DFT results

2H-MoTe2 in P63/mmc, Ni on Mo's site by r2SCAN+rVV10 (remark: this charge state isn't settled) -> distance from the Ni atom to its nearest neighbour, Te (charge -1) 2.58 Å, displacement of the Ni atom from the lattice site (charge -1) 0.05 Å, distance from the Ni atom to its nearest neighbour, Te (charge -2) 2.47 Å, displacement of the Ni atom from the lattice site (charge -2) 0.76 Å